Simulation summary

glassy silicon boron barium oxide (B/(Si+B+Ba) = 0.3, Ba/(Si+B+Ba) = 0.12) by r2SCAN with HSE06's shift (remark: a learned potential made the glass) -> theoretical Tauc gap 6.90 eV, real part of the refractive index at 633 nm 1.529
glassy Te-S-Si (35 at.% S and 15 at.% Si, balance Te) by r2SCAN with HSE06's shift (remark: a learned potential made the glass; this method failed a lab check: Tauc gap, between like materials) -> theoretical Tauc gap 0.804 eV